First-principles data

* Co4Fe3Ge2 (P-3m1): r2SCAN lattice constant a 4.019 Å, lattice constant c 7.474 Å, density 8.713 g/cm³, mean distance to the nearest neighbour 2.454 Å, shortest distance between two atoms 2.448 Å
* ordered In0.5Al0.5N (Pmn21), neutral In-on-Al antisite (In_Al) (site 2 of 2), cell size N_atoms = 32: r2SCAN mean outward shift of the defect site's first shell of neighbours 0.183 Å, largest shift of a host atom 0.228 Å
* HfMo2Ga2, (100) film, about 10 Å thick (on the ordered crystal's own axes), with In for the outermost Ga: HSE06 density of states within about 0.2 eV of the Fermi level 0.500 states/eV per atom
* AsSr2 (I4/mmm), neutral Sr vacancy (V_Sr) (9-fold site), cell size N_atoms = 30: LDA theoretical gap between filled and empty levels 0.000 eV